First-principles data

compound, case, theory, E_vac − E_VBM [eV]
α-Ti2O3, "(11-20) slab, 10.1 Å thin film", DFT (r2SCAN), 3.81